compound  space group  case  functional  remark  result  observed
CuAuRb2Se2  C2/m, no. 12  -  rev-vdW-DF2  -  lowest zone-center optical phonon frequency (negative if imaginary) 24.55 1/cm  -
magnesium dititanate  Cmcm, no. 63  at the lattice parameters of MgHf2O5  DFT-HSE06  -  calculated minimum direct band gap 4.130 eV  unstrained MgTi2O5 (Cmcm): band gap = 3.6 eV (298 K)
Cu2Au3V  P4/mmm, no. 123  -  DFT-r2SCAN  not the ground state; doubtful  ρ0λ along c 15.19 10⁻¹⁶ Ω m²  -
SnCs2Cl3I  I4mm, no. 107  -  DFT-r2SCAN  doubtful  lowest zone-center optical phonon frequency (negative if imaginary) -55.59 1/cm  -
Sn3Co2Mn  Cmmm, no. 65  -  PET-OMat-S (machine-learned potential)  -  ΔHf -0.09 eV per atom  -
Pd2ZrLuSb2  P-3m1, no. 164  -  DFT-PBEsol  -  elastic stiffness coefficient c33 111.9 GPa; elastic stiffness coefficient c44 38.31 GPa; polycrystalline Poisson's ratio ν (Hill average) 0.340; aggregate compressional wave velocity VP 4.004 km/s; aggregate shear-wave velocity VS 1.972 km/s; elastic Debye temperature θD 243.4 K  -
HfZrRe4  F-43m  -  PET-OMat-S (machine-learned potential)  -  ΔHf -0.34 eV per atom  -
BeZn2CdTe4  P-42m  -  PET-OMat-S (machine-learned potential)  -  elastic stiffness coefficient c44 28.52 GPa; polycrystalline Poisson's ratio ν (Hill average) 0.291; aggregate compressional wave velocity VP 3.662 km/s; aggregate shear-wave velocity VS 1.989 km/s; elastic Debye temperature θD 214.4 K  -
YLuAl2O6  R-3  -  DFT-PBEsol  -  conduction-band effective mass 0.43 mₑ  -
AlFeMn  Fmm2, no. 42  -  rev-vdW-DF2  -  calculated bandgap 0.00 eV  -
Ag2Au  I4/mmm  +1% biaxial strain in the (001) plane  HLE17  -  electronic DOS in a window of about ±0.2 eV centered on the Fermi energy 0.238 states/eV per atom; Fermi-surface average of vF 12.76 10⁵ m/s  -
Ni4Nb  I4/m, no. 87  -  DFT-r2SCAN  -  electronic DOS in a window of about ±0.2 eV centered on the Fermi energy 1.148 states/eV per atom; polarization-averaged intraband plasma energy 2.877 eV; bare in-plane plasma frequency ωp,ab 2.974 eV; unscreened plasma frequency along c 2.673 eV; direction-averaged ρλ 12.86 10⁻¹⁶ Ω m²; in-plane ρ0 × λ (⊥ c) 13.05 10⁻¹⁶ Ω m²  -